B4C (space group Cm), (010) surface by r2SCAN+rVV10 => specific surface energy 4.03 J m-2
MgHg3Te4 (space group P-43m, no. 215), Br_i by r2SCAN+rVV10 (remark: may include the filling of a band, with the framework broken) => binding energy of a single interstitial Br atom -0.72 eV